{"formula": "SrPbSe2", "sg": "No. 123", "xc": "PET-OMAD-S (machine-learned potential)", "alloy formation enthalpy from the Fm-3m parent compounds SrSe and PbSe [meV per atom]": -9.184}